With r²SCAN, we obtain for Zn4As2Se (Cmcm) a formation energy per atom of -0.30 eV/atom.

Calculations on Y6ZnTe3Se2 (C2/m) with r2SCAN+rVV10 yield a formation energy per atom of -1.57 eV/atom.

Calculations on MgNbTi (P4/nmm) with r²SCAN yield a formation energy per atom of 0.05 eV/atom.

Calculations on C$_{3}$H$_{6}$KNO$_{5}$ (P2$_{1}$/c) with r2SCAN+rVV10 yield a formation energy per atom of -0.89 eV/atom.